Simulation summary

Q: What does PET-OMAD-S (machine-learned potential) give for CdGaAsS [R3m]?
A: The bulk modulus K is 61 GPa.

Task: estimate the HSE12 result for Hf₄Au₄InGa₃ [P4̄3m, #215].
Answer: bulk modulus K 134 GPa

Q: What does MACE-MPA-0 (machine-learned potential) give for Sr2ScNbO6 [C2/m]?
A: The bulk modulus K is 143 GPa.

Q: What does PBEsol give for CdIn₂PbAs₄ [I4̄2m, #121]?
A: The bulk modulus K is 52 GPa.

Task: estimate the PBEsol result for AlInN2 [Pmc21].
Answer: bulk modulus K 166 GPa

Q: What does SevenNet-0 (machine-learned potential) give for KGeO₃ [P4mm, #99] (remark: doubtful: the cell is unstable against strain in DFT)?
A: The bulk modulus K is 71 GPa.

Task: estimate the SevenNet-0 (machine-learned potential) result for SrMgPt₂Al [I4̄m2, #119].
Answer: bulk modulus K 86 GPa

Task: estimate the LDA result for LiHfRhSi [F4̄3m, #216].
Answer: bulk modulus K 172 GPa